Computed values

formula	space group	method	spectral reflectance R(λ) at 450 nm [%]	spectral reflectance R(λ) at 550 nm [%]	spectral reflectance R(λ) at 633 nm [%]	spectral reflectance R(λ) at 650 nm [%]
TiLaN2	Pmmn	r²SCAN	21	19	40	41
In6PdY	P4/mmm	r²SCAN	70	67	66	65
Y2IrGa8	P4/mmm	r²SCAN	62	60	63	63
GaBa2GeAs	Pmmn	r2SCAN+rVV10	37	37	36	35
IrPdSi	Pnma	r²SCAN	48	52	53	53
Sn4Pd3MgBa2	P-4m2	r²SCAN	28	54	61	61
Ta15Nb	Cmmm	r²SCAN	41	35	55	61
Zr3In7	C2/m	r²SCAN	54	56	57	57
InPt4Ba2Sb3	P-4m2	r²SCAN	37	54	56	55
Sc2La3S7	C2/m	r²SCAN	25	20	17	17
PbPdCa	Pnma	r²SCAN	52	48	49	53
Ga2CrTe4	P-3m1	r2SCAN+rVV10	36	30	29	30
In5Ir2Sc4	P2/m	r²SCAN	48	54	57	58
Au6Y2Si3	P-62m	r²SCAN	38	45	60	63
NiLuBC	P4/nmm	r²SCAN	50	49	50	49
Sc2ZrGa	P4/mmm	r²SCAN	49	51	55	55